DFT results

At the hybrid DFT (HSE06) level, O vacancy with 2 added H atoms near the monoclinic HfO₂(001)/amorphous SiO₂ interface (d = 1.5 Å from interface 1 into m-HfO₂) (remark: one site in one model; a metastable level; the passivant doesn't stay bonded at the defect; includes a wider rearrangement of the stack; its depth differs with its charge; this method missed its lab check) shows a trap level E_t(+4/+3) above E_V of monoclinic HfO₂ of 3.14 eV.